First-principles data

With r2SCAN + T-matrix and Boltzmann transport, we obtain for Mn at the C position in β-CSi (charge state +2, 3 unpaired electrons, off-site Mn resembling a vacancy-interstitial pair, free-carrier scattering neglected, defect concentration 1 × 10²⁰ cm⁻³) (remark: this method missed its lab check on dopants that give free carriers; the defect's scattering is probably a little low; leaves out scattering by the defect's spin or reorientation; may not be converged in the phonon mesh) a lattice thermal conductivity at 300 K with defect scattering from force-constant changes only of 203 W m-1 K-1.